First-principles data

We ran r2SCAN+rVV10 on a surface Pt atom (bonded to 9 Pt, and to N and 3 Si of the adsorbate; 0.1 Å below the adsorbate-free surface's top heavy atom) beside reacted trisilylamine (split into H3NSi3 (on Pt) and 6 × H (on Pt)) on bare (111)-oriented platinum surface (coverage 0.94 × 10¹⁴ cm⁻²) (remark: other products may be lower) and found that its shortest bond length Pt-Pt is 2.70 Å, its longest bond length Pt-Pt is 2.83 Å, its bond length Pt-N (to the adsorbate) is 2.37 Å and its bond length Pt-Si (to the adsorbate) is 2.70 Å.